Crystal & Space group & Theory & Remark & Result \\
\hline
Ru2CoSn & F-43m & r²SCAN & doubtful & E_f 0.14 eV atom⁻¹ \\
B₄N₃As & Amm2 & WC & - & electronic density of states near the Fermi level (within about 0.2 eV) 0.021 states/eV per atom \\
ZrTiPd2Cu2Al2 & P-4m2 & r²SCAN & - & E_f -0.60 eV atom⁻¹ \\
Pd₇Au & Fm3̄m & PBEsol & - & atomic volume 14.8 Å3/atom \\
Mg₃Hg₃S₄Te₂ & P3m1 & PBEsol & - & atomic volume 26.9 Å3/atom \\
UPt4Ag & F-43m & rVV10 & - & atomic volume 18.4 Å3/atom \\
SrRh₆Sn₃P & P6̄m2 & PBEsol & - & electronic density of states near the Fermi level (within about 0.4 eV) 0.444 states/eV per atom \\
RhCo₂Ru₂Al₅ & P4/mmm & optB88-vdW & - & E_f -0.72 eV atom⁻¹ \\